Crystal	Space group	Case	Theory	Result
SrPb3S4	R-3m	-1% strain applied along the [1-100] axis	PBEsol	total energy per atom referenced to zero strain 0.516 meV per atom; σ_uniaxial (tensile > 0) -0.631 GPa
Ge5S2Te3	Cm	-	r2SCAN	lowest zone-center optical phonon frequency (negative if imaginary) 38.43 cm⁻¹
Sc5GaN6	Pmmm	-	PBEsol	formation energy -1.7 eV/atom
Cs3RbLi2P2	Pm	-	r²SCAN+SOC	average electron effective mass 0.25 m0